DFT results

monoclinic hafnium oxide, pair made of C substituting for O and Si substituting for Hf, in its lowest form at each charge | HSE (remark: not checked against measurements) | V_rel (q = +2, EF = VBM) -1.9 Å³ | ΔV_rel (q = +2, EF = EC) -1.8 Å³ | biaxial strain coefficient of the formation energy ((001) plane, tensile strain positive) in charge state +2, Fermi energy at the valence-band maximum -46 meV/% | first derivative of the defect formation energy with respect to tensile strain, [100] uniaxial stress, q = +2, Fermi level pinned at the top of the valence band -49 meV/%
vacuum-separated HfO2 (-111) slab containing 6 cation layers and constructed from the monoclinic structure (space group P21/c), bare, doped with 2 Sc for Hf and 1 O vacancy per 44 Å² cell, dopants in the middle layers | LDA on r²SCAN+rVV10 geometries (remark: not checked against measurements) | solution energy (taking up bixbyite Sc2O3 and giving off monoclinic HfO2) 0.807 eV per Sc | absolute change in vacuum-level offset upon doping 0.12 eV
amorphous In-Ga-Zn oxide (In:Ga:Zn = 2:3:1), Zn atom (bonded to 4 O; 2.85 Å from the defect) at interstitial H (charge -1; as H on metal; nearest metals In at 1.8 Å, Ga at 1.8 Å, Zn at 2.8 Å, Ga at 3.0 Å and In at 3.1 Å) | HSE06 on r²SCAN geometries (remark: such values missed their lab check; a learned potential made the glass; usually not the lowest form at this charge) | C_Q(⁶⁷Zn) -28.7 MHz
the reaction Ti(CH3CH(CH3)O)* + H* → Ti* + CH3CH(CH3)OH* on Al-terminated Al3Ti(110) | harmonic transition-state theory on r²SCAN+rVV10//rev-vdW-DF2 (remark: the same calculation in rev-vdW-DF2 missed its lab check on barriers; only an estimate, as no saddle converged) | log10 of the forward rate constant in s⁻¹ at 200 °C, per site at unit coverages -11.2 | log10 of the forward rate constant in s⁻¹ at 300 °C, per site at unit coverages -7.0 | log10 of the forward rate constant in s⁻¹ at 400 °C, per site at unit coverages -4.0 | log10 kb (s⁻¹ per site, unit coverages) at 300 °C 7.6